When a surface Ru atom (bonded to 9 Ru, and to Cl of the adsorbate; 1.2 Å below the adsorbate-free surface's top heavy atom) beside intact adsorbed WOCl4 on Ru(0001)-(2×2) with 0.25 ML of O in hcp sites (at a coverage of 0.99/nm²) is calculated with r2SCAN ΔSCF on r2SCAN+rVV10 geometries (remark: its lab check passed, but had no case like this; at best metastable, as a reacted form is lower), the core-level Ru 3d5/2 binding energy (from the Fermi level, calibrated to one measured line) is 279.63 eV, the core-level Ru 3d5/2 binding-energy shift (relative to the substrate's own line) is -0.36 eV, the initial-state part of the Ru 3d5/2 shift (relative to the substrate's own line) is -0.30 eV and the final-state (screening) part of the Ru 3d5/2 shift (relative to the substrate's own line) is -0.06 eV.